Simulation summary

[HSE06 + spin-orbit coupling] barium calcium carbonate in P2_1/m, mobile electrons: thermopower at 900 K for a doping level of 1e+18 cm⁻³ = -752 μV/K, thermopower at 900 K for a doping level of 1e+19 cm⁻³ = -553 μV/K, thermopower at 900 K for a doping level of 1e+20 cm⁻³ = -355 μV/K, thermopower at 900 K for a doping level of 1e+21 cm⁻³ = -163 μV/K
[r2SCAN + spin-orbit coupling] strontium polonide in Fm-3m, valence-band holes: thermopower at 900 K for a doping level of 1e+18 cm⁻³ = 567 μV/K, thermopower at 900 K for a doping level of 1e+19 cm⁻³ = 373 μV/K, thermopower at 900 K for a doping level of 1e+20 cm⁻³ = 188 μV/K, thermopower at 900 K for a doping level of 1e+21 cm⁻³ = 67 μV/K
[r2SCAN + spin-orbit coupling] ZnAlF5 in Immm, valence-band holes (remark: The holes are so heavy that they may hop rather than move in bands, which the calculation assumes): thermopower at 900 K for a doping level of 1e+18 cm⁻³ = 876 μV/K, thermopower at 900 K for a doping level of 1e+19 cm⁻³ = 678 μV/K, thermopower at 900 K for a doping level of 1e+20 cm⁻³ = 480 μV/K, thermopower at 900 K for a doping level of 1e+21 cm⁻³ = 283 μV/K
[HSE06 + spin-orbit coupling] Na2S5 in Pnma, holes: thermopower at 900 K for a doping level of 1e+18 cm⁻³ = 762 μV/K, thermopower at 900 K for a doping level of 1e+19 cm⁻³ = 564 μV/K, thermopower at 900 K for a doping level of 1e+20 cm⁻³ = 366 μV/K, thermopower at 900 K for a doping level of 1e+21 cm⁻³ = 174 μV/K
[r2SCAN + spin-orbit coupling] ferroelectric orthorhombic hafnium(IV) oxide, valence-band holes: thermopower at 900 K for a doping level of 1e+18 cm⁻³ = 835 μV/K, thermopower at 900 K for a doping level of 1e+19 cm⁻³ = 637 μV/K, thermopower at 900 K for a doping level of 1e+20 cm⁻³ = 440 μV/K, thermopower at 900 K for a doping level of 1e+21 cm⁻³ = 250 μV/K
[r2SCAN + spin-orbit coupling] W3Te2Se4 in P-6m2, mobile electrons (remark: The undoped crystal's own electrons and holes change the coefficient by 10 μV/K or more up to 10¹⁸ per cm³ at 600 K and up to 10¹⁹ at 900 K, and the second set's often at heavier doping and lower temperature too. Those values hang on the gap, and on giving electrons and holes the same relaxation time. r2SCAN usually makes a gap too narrow. HSE06 gives these bands a gap of 0.77 eV): thermopower at 900 K for a doping level of 1e+18 cm⁻³ = -252 μV/K, thermopower at 900 K for a doping level of 1e+19 cm⁻³ = -387 μV/K, thermopower at 900 K for a doping level of 1e+20 cm⁻³ = -274 μV/K, thermopower at 900 K for a doping level of 1e+21 cm⁻³ = -113 μV/K
[r2SCAN + spin-orbit coupling] Ba3Se2S in Immm, valence-band holes: thermopower at 900 K for a doping level of 1e+18 cm⁻³ = 757 μV/K, thermopower at 900 K for a doping level of 1e+19 cm⁻³ = 559 μV/K, thermopower at 900 K for a doping level of 1e+20 cm⁻³ = 363 μV/K, thermopower at 900 K for a doping level of 1e+21 cm⁻³ = 180 μV/K
[r2SCAN + spin-orbit coupling] CuGe2P3 in Cc, holes (remark: The undoped crystal's own electrons and holes change the coefficient by 10 μV/K or more up to 10¹⁸ per cm³ at 300 K, up to 10¹⁹ at 600 K and up to 10²⁰ at 900 K, and the second set's often at heavier doping and lower temperature too. Those values, of which some even have their sign reversed, hang on the gap, and on giving electrons and holes the same relaxation time. r2SCAN usually makes a gap too narrow. HSE06 gives these bands a gap of 0.64 eV): thermopower at 900 K for a doping level of 1e+18 cm⁻³ = -8 μV/K, thermopower at 900 K for a doping level of 1e+19 cm⁻³ = 66 μV/K, thermopower at 900 K for a doping level of 1e+20 cm⁻³ = 206 μV/K, thermopower at 900 K for a doping level of 1e+21 cm⁻³ = 89 μV/K
[r2SCAN + spin-orbit coupling] KLiTe in P4/nmm, electrons: thermopower at 900 K for a doping level of 1e+18 cm⁻³ = -484 μV/K, thermopower at 900 K for a doping level of 1e+19 cm⁻³ = -292 μV/K, thermopower at 900 K for a doping level of 1e+20 cm⁻³ = -141 μV/K
[HSE06] RbNdTe2 in R-3m, electrons: thermopower at 900 K for a doping level of 1e+18 cm⁻³ = -673 μV/K, thermopower at 900 K for a doping level of 1e+19 cm⁻³ = -475 μV/K, thermopower at 900 K for a doping level of 1e+20 cm⁻³ = -281 μV/K, thermopower at 900 K for a doping level of 1e+21 cm⁻³ = -114 μV/K
[r2SCAN + spin-orbit coupling] Mg(BF4)F in C2/c, electrons: thermopower at 900 K for a doping level of 1e+18 cm⁻³ = -573 μV/K, thermopower at 900 K for a doping level of 1e+19 cm⁻³ = -376 μV/K, thermopower at 900 K for a doping level of 1e+20 cm⁻³ = -188 μV/K
[r2SCAN + spin-orbit coupling] BaCuScTe3 in Cmcm, mobile electrons (remark: The undoped crystal's own electrons and holes change the coefficient by 10 μV/K or more up to 10¹⁸ per cm³ at 300 K, up to 10¹⁹ at 600 K and up to 10²⁰ at 900 K, and the second set's often at heavier doping and lower temperature too. Those values, of which some even have their sign reversed, hang on the gap, and on giving electrons and holes the same relaxation time. r2SCAN usually makes a gap too narrow. HSE06 gives these bands a gap of 0.60 eV): thermopower at 900 K for a doping level of 1e+18 cm⁻³ = 27 μV/K, thermopower at 900 K for a doping level of 1e+19 cm⁻³ = -80 μV/K, thermopower at 900 K for a doping level of 1e+20 cm⁻³ = -203 μV/K, thermopower at 900 K for a doping level of 1e+21 cm⁻³ = -80 μV/K
[HSE06 + spin-orbit coupling] YCuW2O8 in P-1, holes: thermopower at 900 K for a doping level of 1e+18 cm⁻³ = 773 μV/K, thermopower at 900 K for a doping level of 1e+19 cm⁻³ = 574 μV/K, thermopower at 900 K for a doping level of 1e+20 cm⁻³ = 376 μV/K, thermopower at 900 K for a doping level of 1e+21 cm⁻³ = 179 μV/K
[r2SCAN + spin-orbit coupling] rock salt lead monotelluride, valence-band holes (remark: The undoped crystal's own electrons and holes change the coefficient by 10 μV/K or more up to 10¹⁸ per cm³ at 300 K, up to 10¹⁹ at 600 K and up to 10²⁰ at 900 K, and the second set's often at heavier doping and lower temperature too. Those values hang on the gap, and on giving electrons and holes the same relaxation time. r2SCAN usually makes a gap too narrow. HSE06 gives these bands a gap of 0.20 eV): thermopower at 900 K for a doping level of 1e+18 cm⁻³ = 7 μV/K, thermopower at 900 K for a doping level of 1e+19 cm⁻³ = 81 μV/K, thermopower at 900 K for a doping level of 1e+20 cm⁻³ = 269 μV/K, thermopower at 900 K for a doping level of 1e+21 cm⁻³ = 147 μV/K
[r2SCAN + spin-orbit coupling] monoclinic barium bismuth oxide in C2/m, mobile electrons (remark: The undoped crystal's own electrons and holes change the coefficient by 10 μV/K or more up to 10¹⁸ per cm³ at 300 K, up to 10¹⁹ at 600 K and up to 10²⁰ at 900 K, and the second set's often at heavier doping and lower temperature too. Those values hang on the gap, and on giving electrons and holes the same relaxation time. r2SCAN usually makes a gap too narrow. HSE06 gives these bands a gap of 0.59 eV): thermopower at 900 K for a doping level of 1e+18 cm⁻³ = -60 μV/K, thermopower at 900 K for a doping level of 1e+19 cm⁻³ = -89 μV/K, thermopower at 900 K for a doping level of 1e+20 cm⁻³ = -165 μV/K, thermopower at 900 K for a doping level of 1e+21 cm⁻³ = -70 μV/K
[r2SCAN + spin-orbit coupling] Ca3Al3SbSi2O14 in P321, valence-band holes (remark: The holes are so heavy that they may hop rather than move in bands, which the calculation assumes): thermopower at 900 K for a doping level of 1e+18 cm⁻³ = 862 μV/K, thermopower at 900 K for a doping level of 1e+19 cm⁻³ = 664 μV/K, thermopower at 900 K for a doping level of 1e+20 cm⁻³ = 465 μV/K, thermopower at 900 K for a doping level of 1e+21 cm⁻³ = 268 μV/K
[HSE06 + spin-orbit coupling] NaCaSiO3(OH) in P2_1, valence-band holes (remark: The holes are so heavy that they may hop rather than move in bands, which the calculation assumes): thermopower at 900 K for a doping level of 1e+18 cm⁻³ = 843 μV/K, thermopower at 900 K for a doping level of 1e+19 cm⁻³ = 645 μV/K, thermopower at 900 K for a doping level of 1e+20 cm⁻³ = 446 μV/K, thermopower at 900 K for a doping level of 1e+21 cm⁻³ = 247 μV/K
[HSE06 + spin-orbit coupling] Sr2Ca(AsO4)2 in R-3m, valence-band holes: thermopower at 900 K for a doping level of 1e+18 cm⁻³ = 858 μV/K, thermopower at 900 K for a doping level of 1e+19 cm⁻³ = 660 μV/K, thermopower at 900 K for a doping level of 1e+20 cm⁻³ = 462 μV/K, thermopower at 900 K for a doping level of 1e+21 cm⁻³ = 266 μV/K
[r2SCAN + spin-orbit coupling] MnAlSi in Pnma, holes (remark: The undoped crystal's own electrons and holes change the coefficient by 10 μV/K or more up to 10¹⁸ per cm³ at 600 K and up to 10¹⁹ at 900 K, and the second set's often at heavier doping and lower temperature too. Those values, of which some even have their sign reversed, hang on the gap, and on giving electrons and holes the same relaxation time): thermopower at 900 K for a doping level of 1e+18 cm⁻³ = -41 μV/K, thermopower at 900 K for a doping level of 1e+19 cm⁻³ = 312 μV/K, thermopower at 900 K for a doping level of 1e+20 cm⁻³ = 380 μV/K, thermopower at 900 K for a doping level of 1e+21 cm⁻³ = 203 μV/K
[HSE06 + spin-orbit coupling] BaYAgSe2S in Cmcm, mobile electrons: thermopower at 900 K for a doping level of 1e+18 cm⁻³ = -579 μV/K, thermopower at 900 K for a doping level of 1e+19 cm⁻³ = -382 μV/K, thermopower at 900 K for a doping level of 1e+20 cm⁻³ = -195 μV/K, thermopower at 900 K for a doping level of 1e+21 cm⁻³ = -64 μV/K
[HSE06 + spin-orbit coupling] SrZrTeO6 in P-31c, electrons: thermopower at 900 K for a doping level of 1e+18 cm⁻³ = -661 μV/K, thermopower at 900 K for a doping level of 1e+19 cm⁻³ = -463 μV/K, thermopower at 900 K for a doping level of 1e+20 cm⁻³ = -270 μV/K, thermopower at 900 K for a doping level of 1e+21 cm⁻³ = -94 μV/K
[r2SCAN + spin-orbit coupling] Zn2GaAsO6 in C2/c, holes: thermopower at 900 K for a doping level of 1e+18 cm⁻³ = 886 μV/K, thermopower at 900 K for a doping level of 1e+19 cm⁻³ = 688 μV/K, thermopower at 900 K for a doping level of 1e+20 cm⁻³ = 489 μV/K, thermopower at 900 K for a doping level of 1e+21 cm⁻³ = 292 μV/K
[r2SCAN + spin-orbit coupling] YbZnSn in P6_3mc, mobile electrons (remark: The undoped crystal's own electrons and holes change the coefficient by 10 μV/K or more up to 10²¹ per cm³ at 300 K, up to 10²¹ at 600 K and up to 10²¹ at 900 K, and the second set's often at heavier doping and lower temperature too. Those values hang on the overlap, and on giving electrons and holes the same relaxation time. r2SCAN can close a real gap): thermopower at 900 K for a doping level of 1e+18 cm⁻³ = -67 μV/K, thermopower at 900 K for a doping level of 1e+19 cm⁻³ = -67 μV/K, thermopower at 900 K for a doping level of 1e+20 cm⁻³ = -66 μV/K, thermopower at 900 K for a doping level of 1e+21 cm⁻³ = -61 μV/K
[HSE06 + spin-orbit coupling] Ga4As3N in P-43m, valence-band holes: thermopower at 900 K for a doping level of 1e+18 cm⁻³ = -5 μV/K, thermopower at 900 K for a doping level of 1e+19 cm⁻³ = 12 μV/K, thermopower at 900 K for a doping level of 1e+20 cm⁻³ = 145 μV/K, thermopower at 900 K for a doping level of 1e+21 cm⁻³ = 158 μV/K